Computed values

With r2SCAN with HSE06 band edges, we obtain for Ba vacancy in CsBa2Ta3O10 in P4/mmm (in the growth that favours it most) a formation energy (charge +1, Fermi level at VBM) of 2.74 eV and a formation energy (charge -2, Fermi level at VBM) of 5.52 eV.

Calculations on Hᵢ in MgZn₂O₃ in Imm2, No. 44 (in the growth that favours it most) with r2SCAN with HSE06 band edges yield a formation energy (charge +1, Fermi level at VBM) of -0.89 eV, a formation energy (charge 0, Fermi level at VBM) of 2.25 eV and a formation energy (charge -1, Fermi level at VBM) of 5.71 eV.

With HSE06, we obtain for the (100) MnNbF₆ surface in Fm-3m, No. 225 (F-terminated, with MnNbF₄ beneath, from the bulk band edges) a conduction band minimum below the vacuum level of 3.6 eV.

With r2SCAN, we obtain for the (10-11) Ba₃Ru₂O₉ surface in R-3c, No. 167 (terminated by O (out of BaO₂), with BaO (out of BaO₂) and O beneath) a specific surface energy of 0.7 J/m^2.

In experiments on ZrO2 (phase not stated), the electron affinity is 2.5 eV. With r2SCAN, we obtain for the (001) orthorhombic-I zirconia surface (O-terminated, with O and Zr beneath, from the bulk band edges) a conduction band minimum below the vacuum level of 3.8 eV.

Calculations on interstitial As in Al7BN8 in Cm (in the growth that favours it most) with r2SCAN with HSE06 band edges yield a ΔH_f (E_F = E_VBM + E_g/2) of 5.91 eV.

With r2SCAN with HSE06 band edges, we obtain for V_N in Sr₃Co(CN)₃ in P6₃/m, No. 176 a (+1/0) donor level above the valence band of 0.59 eV, a (+1/0) donor level below the conduction band of 1.10 eV, a (0/-1) acceptor level above the valence band of 1.26 eV, a (0/-1) acceptor level below the conduction band of 0.43 eV, a (-1/-2) double acceptor level above the valence band of 1.63 eV and a (-1/-2) double acceptor level below the conduction band of 0.05 eV.

Calculations on the (110) CsCrP₂O₇ surface in P2₁/c, No. 14 (O-terminated, with CsO and Cs beneath) with r2SCAN+U yield an occupied surface-state level above the bulk VBM of 0.25 eV, an unoccupied surface-state position below the conduction band edge of 0.73 eV and a mean in-plane tensile surface stress of 1.0 N/m.

With r2SCAN+rVV10, we obtain for the (001) thallium(III) selenide surface in C2/c, No. 15 (terminated by a half layer of Se, with Se and Tl beneath, from the bulk band edges) a valence band maximum below the vacuum level of 4.8 eV.

With r2SCAN, we obtain for a random alloy of Ti₀.₅Nb₀.₅NiP in Pnma, No. 62 an atomic volume of 13 Å³/atom.

Calculations on migration of the O vacancy in pyrochlore yttrium ruthenate (ion charge: -2, path: the easiest) with HSE06 on a learned potential's paths yield a migration energy of 0.68 eV.

Calculations on V_O in ordered Zr₀.₅Ti₀.₅O₂ in P2/c, No. 13 (site 4g at 0.24 0.08 0.59) with HSE06 (remark: further charges may be stable) yield a (+2/+1) double donor level above the valence band of 3.74 eV, a (+2/+1) double donor level below the conduction band of 1.01 eV, a (+1/0) donor level above the valence band of 4.18 eV and a (+1/0) donor level below the conduction band of 0.57 eV.